Computed values

crystal  system  theory  remark  result
low-cristobalite SiO2(101) carrying 4.9 Si-H moieties per nm²  reaction MoOCl4 → MoOCl4* (with its Mo=O added across a bond of the surface's Si, which opens), 1.63 nm² cell, gas at 10 Pa  transition-state theory on rev-vdW-DF2//r2SCAN+rVV10  this method missed its lab check on sticking probabilities; the product can fall back, so it assumes a further step that takes 1 s; with estimated vibrations  log10(r_net / s⁻¹) per site at 150 °C, competing reactions neglected -21.6; log10(r_net / s⁻¹) per site at 250 °C, competing reactions neglected -20.1; log10(r_net / s⁻¹) per site at 350 °C, competing reactions neglected -19.1; log10(r_net / s⁻¹) per site at 450 °C, competing reactions neglected -18.3
a-Si3N4 slab terminated by NH2 (4.3 nm⁻²) and NH (4.3 nm⁻²)  reaction N-[C3H7Cl2Si]* + Ru(EtCp)2 → N-Ru(EtCp)* + [C3H7Cl2Si]EtCp (Ru(EtCp)2 = bis(ethylcyclopentadienyl)ruthenium) at a full inhibitor layer of trichloro(propyl)silane (bound by Si(nPr)Cl3 + H* → SiC3H7Cl2* + HCl; 2.6 per nm²), less one molecule per cell,, 1.16 nm² cell, gas at 10 Pa  transition-state theory on HSE06-D3(BJ)//r2SCAN+rVV10  not checked against measurements; a spectator ligand has slipped on or left its metal; from a constrained structure, not a true saddle; its edge-sharing tetrahedra may be unusually reactive; one patch of a glass that a learned potential made; the separated products may be too high; the slab has a lower form; with estimated vibrations  log10(r_net / s⁻¹) per site at 150 °C, competing reactions neglected -39.5; log10(r_net / s⁻¹) per site at 250 °C, competing reactions neglected -32.2; log10(r_net / s⁻¹) per site at 350 °C, competing reactions neglected -27.3